crystal & case & method & remark & result \\
\hline
elementary step N2O* → N2* + O* on EtCp-covered Mo(110) (2.3 EtCp nm⁻²) & 1.75 nm² of surface per periodic cell & harmonic transition-state theory on rev-vdW-DF2 & this method missed its lab check on clean surfaces' barriers & log10 kb (s⁻¹ per site, unit coverages) at 300 °C -11.8; log10 of the reactive uptake coefficient at 300 °C, excluding site blocking by the layer 0.0 \\
H2* + F* → HF* + H* over Ir(211) at an F precoverage of 14.6 per nm² & 1.09 nm² of surface per periodic cell & harmonic transition-state theory on rev-vdW-DF2 & this method missed its lab check on clean surfaces' barriers; an adsorbed state may be short-lived; the layer rearranges into a lower form than its reference; the layer has a lower arrangement that the search missed; the layer rearranges into a higher form than its reference, and a lower one may exist & log10 kb (s⁻¹ per site, unit coverages) at 300 °C -1.5 \\
the reaction SiH2I2* → SiHI2* + H* on Si-terminated NiSi2(111) precovered with 8.7 Cl per nm² & 1.15 nm² cell & harmonic transition-state theory on RPBE//rev-vdW-DF2 & the surface itself rearranges; an adsorbed state may be short-lived; the layer rearranges into a higher form than its reference, and a lower one may exist & log10 kb (s⁻¹ per site, unit coverages) at 300 °C 2.4 \\
Me-amd* + SiH3* formation from SiH3N(C(CH3)(NCH3))(CH3)* on a (0001)-oriented Co surface & Me-amd: N,N'-dimethylacetamidinate & harmonic transition-state theory on r2SCAN+rVV10//rev-vdW-DF2 & the same calculation in rev-vdW-DF2 missed its lab check on barriers; it probably has a faster way to split; only an estimate, as no saddle converged; a reactant or product has no intact minimum & log10 kb (s⁻¹ per site, unit coverages) at 300 °C -8.8 \\
the reaction Ir(PF3)* → Ir* + PF3* on Si-terminated IrSi(011) (axes b < a < c) precovered with 16.5 Si per nm² & 1.57 nm² cell & harmonic transition-state theory on rev-vdW-DF2 & this method missed its lab check on clean surfaces' barriers; the surface itself rearranges; only an estimate, as no saddle converged & log10 kb (s⁻¹ per site, unit coverages) at 300 °C 8.9 \\
the reaction Cu(P(CH3)3)(Cp)* → Cu(P(CH3)3)* + (Cp)* on Al/Cu-terminated θ-CuAl2(101) & - & harmonic transition-state theory on rev-vdW-DF2 & this method missed its lab check on barriers; the saddle has no imaginary mode on a rigid slab & log10 kb (s⁻¹ per site, unit coverages) at 300 °C 3.7; log10 of the reactive sticking probability at 300 °C 0.0 \\
NH3* + F* → NH2* + HF* on Al-terminated D0₂₃-ZrAl3(110) & - & harmonic transition-state theory on rev-vdW-DF2 & this method missed its lab check on barriers & log10 kb (s⁻¹ per site, unit coverages) at 300 °C 7.3 \\
surface reaction HCl_ads + O_ads → OH_ads + Cl_ads on Rh(100) & - & harmonic transition-state theory on optB88-vdW//rev-vdW-DF2 & the same calculation in rev-vdW-DF2 missed its lab check on barriers; no saddle, as the path falls straight to the products; a reactant or product has no intact minimum & log10 kb (s⁻¹ per site, unit coverages) at 300 °C -0.5 \\
H2 dissociation (H2* → 2 H*) on Ru(0001) with 5.9 preadsorbed CO per nm² & 1.02 nm² of surface per periodic cell & harmonic transition-state theory on RPBE//rev-vdW-DF2 & - & log10 kb (s⁻¹ per site, unit coverages) at 300 °C 8.0; log10 of the reactive uptake coefficient at 300 °C, excluding site blocking by the layer -1.3 \\
Zn(C2H5)2_ads + WCl5_ads → Zn(C2H5)2Cl_ads + WCl4_ads over W(110) & - & harmonic transition-state theory on optB88-vdW//rev-vdW-DF2 & the same calculation in rev-vdW-DF2 missed its lab check on barriers; a bond is so stretched that an adsorbate may be little more than its pieces; only an estimate, as no saddle converged & log10 kb (s⁻¹ per site, unit coverages) at 300 °C 13.1 \\
the reaction CHC* → CH* + C* on Si/Ti-terminated Ti5Si3(0001) & - & harmonic transition-state theory on RPBE//rev-vdW-DF2 & the program warned about an electronic state; an adsorbed atom has sunk below the surface & log10 kb (s⁻¹ per site, unit coverages) at 300 °C -20.7 \\
the reaction SiH3I* → SiH3* + I* on Ni/Si-terminated NiSi(010) (axes b < a < c) & - & harmonic transition-state theory on rev-vdW-DF2 & this method missed its lab check on barriers; a pose with a barely broken bond is lower; it probably has a faster way to split & log10 kb (s⁻¹ per site, unit coverages) at 300 °C 6.6 \\